Computed values

| Formula | Symmetry | Case | Functional | Result |
|---|---|---|---|---|
| rhombohedral TiMn2 | R-3m | - | DFT (r2SCAN) | density 6.33 g/cm³; energy above competing phases 30 meV/atom; cohesive energy 3.82 eV/atom; states at Fermi level 0.64 per eV per atom |
| tetragonal cesium strontium chloride | - | - | r2SCAN+rVV10 | density 3.14 g/cm³; energy above competing phases 21 meV/atom; cohesive energy 4.02 eV/atom |
| K2CaSi4 | P21/m | no spin | DFT (r2SCAN) | density 1.96 g/cm³; cohesive energy 3.44 eV/atom |
| triclinic (C2H4O)2(Cl2) | P-1 | - | r2SCAN+D4 | density 1.47 g/cm³ |